First-principles data

Crystal	Symmetry	Case	Method	Remark	Result	experiment
AlNb2Mo intermetallic	No. 71	-	WC	-	density of states within about 0.2 eV of the Fermi level 0.847 states/eV per atom; mean Fermi velocity 3.010 10⁵ m/s	-
In4Ga3P3As4	R3m	at 4.5 GPa	PBEsol	-	volume 23.2 Å³ per atom	-
AgGaSnSe4	Imma	-	r2SCAN	-	shear modulus (Hill average) 18.66 GPa; Young's modulus (Hill average) 50.93 GPa; Poisson's ratio (Hill average) 0.364; longitudinal speed of sound in a polycrystal 3.841 km/s; transverse speed of sound in a polycrystal 1.774 km/s	-
titanium platinum phosphide (TiPt5P)	No. 123	-	HSE06	-	density of states within about 0.2 eV of the Fermi level 0.326 states/eV per atom	-
Fe2AsTe	No. 194	-	MACE-MPA-0 (machine-learned potential)	-	formation energy 0.13 eV per atom	-
1T-NbSe2	No. 164	+2.4% uniaxial strain along [11-20]	LDA	-	density of states within about 0.2 eV of the Fermi level 0.564 states/eV per atom; mean Fermi velocity 4.893 10⁵ m/s; energy relative to the unstrained cell 4.909 meV/atom; uniaxial stress, positive in tension 3.109 GPa	-
yttrium gold oxide (YAuO2)	No. 194	-	LDA	-	mean electronic relative permittivity 5.698; long-wavelength refractive index (mean over directions) 2.387; birefringence (extraordinary less ordinary index) -0.130	-
lanthanum nickel titanium oxide (La2NiTiO6)	No. 148	-	r2SCAN+rVV10	not the ground state; doubtful: it includes the strain energy of another functional's geometry	formation energy -3.27 eV per atom	-
Cu6ZnGa intermetallic	No. 187	-	SOGGA11	-	density of states within about 0.2 eV of the Fermi level 0.348 states/eV per atom	-
barium tantalum titanium oxide (Ba2TaTiO6)	No. 123	-	PBEsol	-	volume 13.1 Å³ per atom	-
ilmenite CdSnO3	R-3	at 6 GPa	LDA	-	volume 12.0 Å³ per atom	-
Au2Al intermetallic	No. 194	-	SCAN	-	density of states within about 0.2 eV of the Fermi level 0.223 states/eV per atom	-
Mg2SiO4	No. 122	-	PBEsol	-	lowest optical phonon at the zone centre (negative if imaginary) 121.9 cm⁻¹; mean electronic relative permittivity 2.816; long-wavelength refractive index (mean over directions) 1.678; birefringence (extraordinary less ordinary index) -0.015	Mg2SiO4 (forsterite, Pnma): size of the birefringence = 0.035 (at 589 nm); Mg2SiO4 (olivine): refractive index = 1.651 (at 589 nm, mean index)
potassium palladium cobalt sulfide (K2Pd2CoS4)	No. 69	spins alternating (100) planes	HSE06	-	largest spin moment on one atom 1.066 μB	-
RbYbSe2	P63/mmc	-	PBEsol	-	volume 28.6 Å³ per atom	-
NiAuSn intermetallic	No. 216	-	r2SCAN	-	reflectance at 589 nm 46.24 %; refractive index at 589 nm 3.029; extinction coefficient at 589 nm 2.511; refractive index at 193 nm 1.192; extinction coefficient at 193 nm 1.718	-